## Na3Y2ScTe6 [C2/m, #12]
r2SCAN+rVV10 results
a-axis hole effective mass: 0.35 m_e
m_h* (∥ b): 0.36 m_e
hole effective mass perpendicular to the ab plane: 2.6 m_e